Simulation summary

crystal; space group; functional; remark; net moment [μB per atom]
MoSe2; No. 157; r2SCAN+rVV10; -; 0.00
SrSmO4B; No. 187; r²SCAN; 4f moments left out; 0.00
NaLi2Sb; F-43m; r²SCAN; -; 0.00
HgCaOBr2; No. 14; r2SCAN+rVV10; -; 0.00
Y2CaTe3; No. 71; r2SCAN+rVV10; -; 0.00
Hf3K4Se14; No. 15; r2SCAN+rVV10; -; 0.00
Mn2SeS; P4/nmm; r²SCAN; -; 0.00
CuTh2; No. 140; r²SCAN; -; 0.00
AuNa2; No. 140; r²SCAN; -; 0.00
2H-WS2; P63/mmc; r2SCAN+rVV10; -; 0.00
AlLa2Si; No. 38; PBEsol; -; 0.00
ZnSeO4; No. 62; r2SCAN+rVV10; -; 0.00
BaGaO(BO3); P3; PBE0; -; 0.00
AlGaLi; No. 65; PBEsol; -; 0.00
CdYTe; No. 129; r²SCAN; -; 0.00
OsWB4; No. 187; r²SCAN; -; 0.00
LaO2H; No. 198; r²SCAN; -; 0.00
In5Sn3; P21/m; r²SCAN; -; 0.00
Al2Th2B9; No. 139; r²SCAN; -; 0.00
Ga2MgAs2S4; No. 166; optB86b-vdW; -; 0.00
MgNa2GeS4; No. 82; r²SCAN; -; 0.00
YO4I; No. 29; r²SCAN; -; 0.00
Sn2AlCuP4; No. 82; r2SCAN+rVV10; -; 0.00
Pb2AgBr5; No. 15; HSE06+D3; -; 0.00
SmLi; No. 221; r²SCAN; 4f moments left out; 0.20
La4GeI5; No. 12; r2SCAN+rVV10; -; 0.00
CuLuSeS; No. 11; r2SCAN+D4; -; 0.00
OsV2Li; No. 216; r²SCAN; -; 0.40
SnKF3; No. 59; r2SCAN+rVV10; -; 0.00
GaTi2; No. 140; r²SCAN; -; 0.00
SiS2-type BeBr2; -; r2SCAN+rVV10; -; 0.00
Sn2P2S6; No. 148; HSE06+D3; -; 0.00